First-principles data

compound; system; theory; remark; ¹⁷O quadrupolar coupling constant C_Q [MHz]
low-density amorphous structure of InGaZnO4 at 5.24 grams per cubic centimetre; "O atom (bonded to 2 Ga and 1 Zn; 3.52 Å from the defect) at interstitial H (charge +1; as a hydroxyl; nearest metals Ga at 2.4 Å, Ga at 2.5 Å, Ga at 2.5 Å, Ga at 2.6 Å and Zn at 2.8 Å)"; LAK on r2SCAN geometries; "such values missed their lab check; a learned potential made the glass"; 3.71